{"compound": "Ag5TlSe", "space_group": "#129", "method": "rev-vdW-DF2", "formation energy [eV per atom]": -0.1}
{"compound": "Ra3La(BO3)3", "space_group": "#148", "method": "r²SCAN", "magnetic moment [μB per atom]": 0.0}
{"compound": "La2ThO4Te", "space_group": "#123", "method": "r2SCAN+rVV10", "bulk modulus [GPa]": 102}
{"compound": "HgCdS2", "space_group": "#115", "method": "r2SCAN+rVV10", "volume [Å³ per atom]": 25}